Calculated properties

With GGA-PBEsol, we obtain for S substituting for N (SN) (next to 1 Ge and 2 Si) in GeSi5N8 [I-4, no. 82] (1 in 16) a calculated widest gap near the Fermi level of 1.582 eV and a calculated gap between filled and empty levels of 0.000 eV.